DFT results

CaPb₂SrTe₄ (space group #10) was studied in DFT-LDA, where its theoretical minimum direct band gap equals 1.362 eV.
Within GGA-PBEsol, H₆LiMnTl₂ (space group #164) (6 GPa) is found to have a mean atomic volume of 9.6 Å3/atom.
HfFe6Ge4Si2 (space group P6/mmm) was studied in PET-OMat-S (machine-learned potential), where its lowest zone-centre optic mode frequency (negative when imaginary) equals 85.41 1/cm.
Within PET-MAD-S 1.6 (machine-learned potential), Hg₃Mg₅S₇Se (space group #156) is found to have a c44 of 15.11 GPa, a νH of 0.358, a polycrystalline longitudinal sound velocity of 4.229 km s⁻¹, a vt (polycrystal) of 1.988 km s⁻¹ and an elastic Debye temperature θD of 229.6 K.
AuBa (space group #62) (+0.75% [010] uniaxial strain) was studied in r2SCAN-L, where its theoretical band gap equals 0.00 eV.
Within r2SCAN meta-GGA, β-molybdenum disilicide (space group #181) is found to have an E_onset (α = 10 μm⁻¹) of 1.331 eV, an optical reflectivity at a wavelength of 589 nm of 55.06 %, an index of refraction at 589 nm of 5.484, an Im(ñ) at 589 nm of 2.602, an index of refraction at 193 nm of 2.531 and an Im(ñ) at 193 nm of 3.679. In experiments on MoSi2 (C11b, I4/mmm), the refractive index is 2.282 (single crystal, at 288.3 nm, along c, ellipsometry).
S₃SeSn₂Te₂W (space group #8) was studied in rev-vdW-DF2, where its mean atomic volume equals 25.5 Å3/atom.
Within EV93, Al₄BaCaO₈ (space group #6) (-2.25% biaxial strain parallel to (100), zero out-of-plane strain) is found to have a median of the optical transition energies of 12.11 eV.
Within PET-OMat-S (machine-learned potential), BiLi₃Se₄ (space group #121) is found to have a formation energy of -0.69 eV/atom.
C₁₂H₈AuN₅O₃ (space group #5) (+1.5% biaxial strain parallel to (001), zero out-of-plane strain) was studied in MGGAC, where its theoretical band gap equals 1.62 eV.
Within r2SCAN meta-GGA, barium bismuthate (space group #221) (8 GPa) is found to have a density of electronic states g(E) within roughly 0.2 eV on either side of the Fermi level of 0.142 states/eV per atom.
Within GFN1-xTB (tight binding), N₄ScTi₃ (space group #194) (remark: without LO-TO splitting) is found to have a highest Γ-point phonon frequency of 402 1/cm.
Sn5STe4 (space group R-3m) (on the lattice of Ge5STe4) was studied in WC, where its theoretical band gap equals 0.00 eV.
Within GGA-PBEsol, Fe₁₀Ga₅Sn (space group #71) is found to have a mean atomic volume of 12.5 Å3/atom.
ordered MgSe₀.₁₂₅Te₀.₈₇₅ (space group #42) (+0.75% (100) biaxial strain) was studied in r2SCAN+D3(BJ), where its theoretical minimum direct band gap equals 2.857 eV.
Al₂NbO₈Ta (space group #8) (-3% biaxial strain parallel to (100), zero out-of-plane strain) was studied in revTPSS, where its hole effective mass mh* harmonically averaged over directions equals 2.709 m_e.
Co₄Cu₈Fe (space group #12) (8 GPa) was studied in r2SCAN meta-GGA, where its near-EF spin polarization equals -49.08 % and its largest on-site spin moment equals 2.988 Bohr magnetons.
Within M06-SX, Rb2ZnCdAs2 (space group P-4m2) is found to have a theoretical band gap of 0.62 eV.
Pt₄S₃Se₇Sn (space group #156) was studied in r2SCAN+D3(BJ), where its theoretical minimum direct band gap equals 0.747 eV.
Within vdW-DF-cx, Fe₃Zn (space group #225) is found to have a magnetic moment of 1.72 μ_B/atom.
S₂Se₂Te₂Zr₃ (space group #156) was studied in r2SCAN+D3(BJ), where its formation energy equals -1.49 eV/atom.
P₃SSc₄ (space group #65) (+1.6% (100) biaxial strain) was studied in r2SCAN+D3(BJ)-ATM, where its density of electronic states g(E) within roughly 0.2 eV on either side of the Fermi level equals 0.216 states/eV per atom, its elastic strain energy equals 6.446 meV per atom and its mean in-plane stress (negative in compression) equals 3.443 GPa.
Within SCAN+rVV10, S₄Sn₃Te₂ (space group #156) (+1% (0001) biaxial strain) is found to have a theoretical band gap of 0.00 eV.
Within GGA-PBEsol, Mo₄W₅ (space group #164) (fixed Ta₄W₅ cell) is found to have a density of electronic states g(E) within roughly 0.2 eV on either side of the Fermi level of 0.546 states/eV per atom, a shear modulus (VRH average) of 125.7 GPa, a VRH-averaged elastic modulus E of 321.0 GPa, a c11 of 404.8 GPa, a c12 of 154.8 GPa and a c13 of 163.3 GPa.